{"compound": "monoclinic Ca2CuRuO6", "space_group": "C2, #5", "method": "DFT (r2SCAN)", "calculated bandgap energy [eV]": 0.09}
{"compound": "rhombohedral KNi2S3", "space_group": "R-3m, #166", "method": "hybrid DFT (HSE06)", "calculated bandgap energy [eV]": 1.45}
{"compound": "triclinic C9H12BrN3O4S", "space_group": "P-1, #2", "method": "hybrid DFT (HSE06)", "calculated bandgap energy [eV]": 3.52}
{"compound": "orthorhombic RbNiPaSe3", "space_group": "Cmcm, #63", "method": "hybrid DFT (HSE06)", "calculated bandgap energy [eV]": 1.38}
{"compound": "monoclinic BaThTe4", "space_group": "C2/m, #12", "method": "r2SCAN+rVV10", "calculated bandgap energy [eV]": 0.00}
{"compound": "cubic Fr2InGaI6", "space_group": "Fm-3m, #225", "method": "hybrid DFT (HSE06)", "calculated bandgap energy [eV]": 0.44}
{"compound": "trigonal HfPd3Ga2", "space_group": "P-3m1, #164", "method": "DFT (r2SCAN)", "calculated bandgap energy [eV]": 0.00}
{"compound": "Tl5Mn3Cl12", "space_group": "P-62m", "method": "hybrid DFT (HSE06)", "calculated bandgap energy [eV]": 0.00}